Compound & System & Theory & Remark & Minimum Ti-Ti bond length between adsorbate and surface [Å] & Smallest bond length between F of the adsorbate and Ti of the surface [Å] & Longest titanium-fluorine bond length in the adsorbate [Å] \\
\hline
TiF$_4$ adsorbed on Al-terminated γ-TiAl(110) precovered with 19.0 Ti per nm² & periodic surface cell of 1.37 square nanometres & rev-vdW-DF2 & the surface itself rearranges; the layer rearranges into a lower form than its reference; it may split as it lands & 2.82 & 2.08 & 2.16 \\